Computed values

formula & symmetry & system & functional & remark & result \\
\hline
Be6CdS7 & R3m & - & DFT (PBEsol) & without LO-TO splitting & top optical phonon 657 cm-1 \\
BeHgTe3Zn & Imm2 & - & r2SCAN meta-GGA & - & mean electron mass 0.11 m_e \\
Au2Y3 & Cmmm & lattice fixed to that of Y3Cu2 & r2SCAN meta-GGA & - & mean distance to the nearest neighbour 2.846 Å; mean distance from the Au site to its 9 nearest neighbours 2.931 Å \\
OS3Zn4 & Pmn21 & - & r2SCAN meta-GGA & - & static permittivity 9.1 \\
As4Cs3H4Rb & P1 & - & r2SCAN meta-GGA & - & hole mass (harmonic mean over directions) 0.581 m_e; highest zone-centre vibration of the computed cell 2036 cm⁻¹; energy of mixing from CsAsH and RbAsH in the C2/m structure 3.404 meV/atom \\
LiTiRhGe & F-43m & - & PET-MAD-S 1.6 (machine-learned potential) & - & longitudinal speed of sound in a polycrystal 5.410 km/s; transverse speed of sound in a polycrystal 2.697 km/s; elastic Debye temperature 376.1 K \\
Li2O4RhY & P2/m & lattice fixed to that of Li2ScRhO4 & TASK & - & calculated smallest direct gap 2.028 eV \\
N2Zn2Zr & P-3m1 & lattice fixed to that of Mg2ZrN2 & SG4 & without LO-TO splitting & top optical phonon 490 cm-1 \\
BCl2CsO3Zn2 & R32 & - & MACE-MPA-0+D3(BJ) (machine-learned potential) & - & volume 22.9 Å³/atom \\
La2Pt2SbP & P3m1 & - & DFT (PBEsol) & - & resistivity times mean free path, ρλ (in the basal plane) 30.55 10⁻¹⁶ Ω m²; resistivity times mean free path, ρλ (along c) 104.4 10⁻¹⁶ Ω m²; Poisson's ratio (Hill average) 0.342; longitudinal speed of sound in a polycrystal 3.947 km/s; transverse speed of sound in a polycrystal 1.937 km/s; elastic Debye temperature 228.6 K \\
Ag2NaRbTe2 & P-3m1 & - & MACE-MPA-0 (machine-learned potential) & without LO-TO splitting & top optical phonon 141 cm-1 \\
AsGa3P2 & P3m1 & (0001)-plane biaxial strain: -2.25%, cell clamped out of plane & GW (G0W0 from PBE) & - & calculated band gap 1.66 eV \\
F5SrTi & C2/c & - & DFT (PBEsol) & - & volume 16.3 Å³/atom \\
Cl2Cs2F4S & I4/m & lattice fixed to that of Cs2SeF4Cl2 & DFT (PBEsol) & - & static permittivity 13.6 \\
AgCuIn4 & P4/mmm & - & HSE06 hybrid DFT & - & energy of formation -0.04 eV/atom \\
GaGe3Ni4 & Im-3m & - & optB86b-vdW & - & volume 12.7 Å³/atom \\